First-principles data

When the reaction Hf(MeCp)2Me(OMe) → C14H19HfO* + H* (by C-H scission; Hf(MeCp)2Me(OMe) = methoxo(methyl)bis(methylcyclopentadienyl)hafnium) at a full inhibitor layer of (dimethylamino)trimethylsilane (bound by SiMe3(NMe2) → SiC5H14N* + ½ H2; 1.9 per nm²), less one molecule per cell, on clean ruthenium (0001) surface (1.57 nm² supercell, gas pressure 10 Pa) is calculated with transition-state theory on rev-vdW-DF2//r²SCAN+rVV10 (remark: not checked against measurements; an unconfirmed saddle; other bonds change too; the inhibitors move aside, over an unknown barrier; with estimated vibrations), the decadic logarithm of the reverse reaction rate constant, k in s⁻¹, at 250 °C is 2.3 and the log10 of the probability of reaction per gas-surface collision at 250 °C is 0.0.
We ran transition-state theory on rev-vdW-DF2//r²SCAN+rVV10 on the reaction HfCp(NMe2)3 → C11H22HfN3* + H* (by C-H scission; HfCp(NMe2)3 = (cyclopentadienyl)tris(dimethylamido)hafnium) at a full inhibitor layer of CF3COOH (bound by CF3COOH → C2OF3* + O* + ½ H2; 3.4 per nm²) on bare W(110) (1.48 nm² cell, gas at 10 Pa) (remark: not checked against measurements; a product has no bond to the surface, and might desorb; with estimated vibrations) and found that its decadic logarithm of the reverse reaction rate constant, k in s⁻¹, at 250 °C is 7.4.